{"compound": "Ca2 O4 V1", "space_group": "No. 122", "method": "r2SCAN+U", "formation energy [eV per atom]": -3.0}
{"compound": "N1 O1 Se2 Y3", "space_group": "No. 12", "method": "r²SCAN", "formation energy [eV per atom]": -2.6}
{"compound": "Mn1 O6 Pb2 Te1", "space_group": "No. 225", "method": "r2SCAN+U", "formation energy [eV per atom]": -1.5}
{"compound": "F6 Ge1 Pd1", "space_group": "No. 148", "method": "r²SCAN", "formation energy [eV per atom]": -2.2}
{"compound": "Cu2 Hg1 S2 Se2 Si1", "space_group": "No. 42", "method": "r²SCAN", "formation energy [eV per atom]": -0.4}
{"compound": "Ba1 Fe2 O1 S2", "space_group": "No. 59", "method": "r²SCAN", "formation energy [eV per atom]": -1.5}
{"compound": "Ca5 Nb4 O15", "space_group": "No. 164", "method": "r²SCAN", "formation energy [eV per atom]": -3.1}
{"compound": "F2 Fe1 S6", "space_group": "No. 2", "method": "r2SCAN+rVV10", "formation energy [eV per atom]": -0.6}
{"compound": "Co1 Cs1 F3", "space_group": "No. 12", "method": "r2SCAN+U", "formation energy [eV per atom]": -2.7}
{"compound": "B2 C2 Mg1", "space_group": "No. 64", "method": "r²SCAN", "formation energy [eV per atom]": -0.2}
{"compound": "Ba2SmSbO6", "space_group": "Fm-3m", "method": "r²SCAN", "formation energy [eV per atom]": -2.9}
{"compound": "strontium lutetium oxide (SrLu₂O₄)", "space_group": "No. 63", "method": "r²SCAN", "formation energy [eV per atom]": -3.6}
{"compound": "3R-zirconium(II) chloride", "method": "r2SCAN+rVV10", "formation energy [eV per atom]": -2.0, "measured": "ZrCl2 (phase not stated): formation enthalpy = -502 kJ/mol (298.15 K)"}
{"compound": "Al1 Ga1 Te2", "space_group": "No. 187", "method": "r2SCAN+rVV10", "formation energy [eV per atom]": -0.4}
{"compound": "Lu3 O7 Ru1", "space_group": "No. 38", "method": "r²SCAN", "formation energy [eV per atom]": -3.0}
{"compound": "F6 K2 Na1 Rh1", "space_group": "No. 225", "method": "r²SCAN", "formation energy [eV per atom]": -2.6}
{"compound": "Ba3 Cl2 O5 W1", "space_group": "No. 63", "method": "r²SCAN", "formation energy [eV per atom]": -3.0}
{"compound": "LaTeCl", "space_group": "P4/nmm", "method": "r2SCAN+rVV10", "formation energy [eV per atom]": -2.4}
{"compound": "Ca2 O6 Ta1 V1", "space_group": "No. 14", "method": "r2SCAN+U", "formation energy [eV per atom]": -3.2}
{"compound": "Cu1 Mn1 O6 Sb1", "space_group": "No. 102", "method": "r2SCAN+U", "formation energy [eV per atom]": -1.4}
{"compound": "As1 Cr1 Se4", "space_group": "No. 12", "method": "r2SCAN+rVV10", "formation energy [eV per atom]": -0.4}
{"compound": "Au2 Ba1 S3 Se1 Sn1", "space_group": "No. 1", "method": "r2SCAN+rVV10", "formation energy [eV per atom]": -0.8}
{"compound": "O24 P6 Sr1 Ti4", "space_group": "No. 148", "method": "r²SCAN", "formation energy [eV per atom]": -2.9}
{"compound": "GdBiO3", "space_group": "R-3", "method": "r²SCAN", "formation energy [eV per atom]": -2.5}
{"compound": "O6 Sn1 Sr1 Te1", "space_group": "No. 149", "method": "r²SCAN", "formation energy [eV per atom]": -2.0}
{"compound": "potassium aluminium molybdate (KAlMo₂O₈)", "space_group": "No. 164", "method": "r²SCAN", "formation energy [eV per atom]": -2.4}
{"compound": "Zn2HfO4", "space_group": "C2/m", "method": "r²SCAN", "formation energy [eV per atom]": -2.5}
{"compound": "Cs2HgF4", "space_group": "I4/mmm", "method": "r²SCAN", "formation energy [eV per atom]": -2.4}
{"compound": "Ge1 Ni1 Ta1", "space_group": "No. 62", "method": "r²SCAN", "formation energy [eV per atom]": -0.5}
{"compound": "S4 Sc2 Sr1", "space_group": "No. 62", "method": "r²SCAN", "formation energy [eV per atom]": -2.3}
{"compound": "CuPdZr2F11", "space_group": "C2/m", "method": "r²SCAN", "formation energy [eV per atom]": -3.1}
{"compound": "Ca4P2O", "space_group": "I4/mmm", "method": "r²SCAN", "formation energy [eV per atom]": -1.9}